Simulation summary

We ran r²SCAN on Ti2HfCN2 (P-3m1, No. 164) and found that its lattice constant a is 3.116 Å, its lattice constant c is 7.512 Å, its density is 8.264 g/cm³, its mean distance to the nearest neighbour is 2.167 Å and its shortest distance between two atoms is 2.141 Å.

When an I_Te center in ordered SnS1.5Te0.5 (P3m1, No. 156) (1 in 4) is calculated with PBE+D3(BJ), the lattice constant a is 3.765 Å, the lattice constant c is 12.16 Å, the mean distance from the doped site to its 3 nearest neighbours is 3.119 Å and the change in volume per atom is 1.456 %.

When the (001) surface of Hf2ZrC3 (Immm, No. 71) (9.9 Å film) is calculated with PBE, the mean distance to the nearest neighbour is 2.232 Å, the distance between the film's outermost nuclei is 8.109 Å and the shortest distance between two atoms is 2.175 Å.

We ran PBEsol on a Mg_Li center in ilmenite-type LiNbO3 (1 in 8) and found that its theoretical widest gap near the Fermi level is 3.833 eV and its theoretical gap between filled and empty levels is 0.000 eV. As measured, undoped LiNbO3 (R3c) has an optical gap of 3.7 eV (single crystal).

When the (001) surface of In2O3 (C2/c) (5.3 Å film) is calculated with PBEsol, the ionization energy is 6.8 eV. Experiment gives In2O3 (Ia-3) an ionisation energy of 8.15 eV.

We ran vdW-DF-cx on the (001) surface of HfO2 (Pbca, No. 61) (5.0 Å film) and found that its electron affinity is 4.1 eV. In experiments on HfO2 (phase not stated), the electron affinity is 2.5 eV.

When a (0001) slab of SrCd2P2 (about 15 Å thick (on the ordered crystal's own axes)) is calculated with HSE06@PBE, the ionization energy is 4.6 eV.

We ran SCC-DFTB (tight binding) on the (10-10) surface of 2H-Ag (9.9 Å film) and found that its surface energy is 1.1 J/m2. In the lab, Ag (Fm-3m) shows a mean surface energy of 1.13 J/m² (solid-vapor).

When Hf2CN (P4/mmm) is calculated with PW91, the density of states within about 0.4 eV of the Fermi level is 0.228 states/eV per atom.

When the (001) surface of Ge (P43212, No. 96) (5.4 Å film, hydrogen-capped) is calculated with r²SCAN, the electron affinity is 3.3 eV.

When the (11-20) surface of TaNbC (P3m1) (4.7 Å film) is calculated with optB88-vdW, the work function is 3.8 eV.

We ran r²SCAN on AgCuS (Pnma, No. 62) and found that its formation energy is -0.2 eV/atom.

When the (11-20) surface of AlBN2 (P3m1) (10.0 Å film) is calculated with r²SCAN, the theoretical band gap is 3.0 eV.

We ran r²SCAN+rVV10 on SrZrO2 (R3m, No. 160) and found that its mean electron effective mass is 1.01 m_e.

When a P_O center (site 7 of 8) in ordered Sn0.5Si0.5O2 (P21, No. 4) (1 in 16) is calculated with r²SCAN+D3(BJ) (remark: doubtful: it includes the strain energy of another functional's geometry), the substitution energy is 4.7 eV.

When the (100) surface of Ag2CuSn (Pmn21) (9.2 Å film) is calculated with LDA, the density of states within about 0.2 eV of the Fermi level is 0.263 states/eV per atom.